Computed values

When YTaGa (P4/nmm) is calculated with SevenNet-l3i5 (machine-learned potential) (remark: without LO-TO splitting), the highest zone-center phonon is 189 cm⁻¹. We ran SevenNet-0 (machine-learned potential) on Na2RhO2F (P-3m1, no. 164) (remark: without LO-TO splitting) and found that its highest zone-center phonon is 424 cm⁻¹.